Computed values

1. SrCaPb (Pnma, no. 62), [010]–[001] shear strain: +1.2%: PET-OMat-S (machine-learned potential) elastic strain energy 0.338 meV atom⁻¹, τ 0.247 GPa
2. RuAg (Pm-3m, no. 221): HSE06 density of states within about 0.2 eV of the Fermi energy 0.789 states/eV per atom, ⟨vF⟩ 6.668 10⁵ m/s